Task: estimate the HSE result for the (10-10) facet of SrNiSi2 (R-3m, no. 166) (5.6 Å thick film).
Answer: computed energy gap 0.0 eV

Task: estimate the HSE result for AlCoNiAg (Pmmm, no. 47) (remark: doubtful: it relaxed to a cell whose proportions differ from the given one's by over 8%).
Answer: computed energy gap 0.0 eV

Task: estimate the r²SCAN result for the (11-20) facet of CaIrGaAl (R3m, no. 160) (4.3 Å thick film).
Answer: workfunction 3.1 eV

Q: What does r²SCAN give for SrPd2AsP3 (Imm2, no. 44)?
A: The density is 5.478 g/cm³, the average nearest-neighbor distance ⟨dNN⟩ is 2.407 Å, the lattice parameter a is 5.683 Å, the b-axis lattice constant is 7.014 Å, the c-axis lattice parameter is 7.124 Å and the average distance from P to its 4 nearest neighbors is 2.305 Å.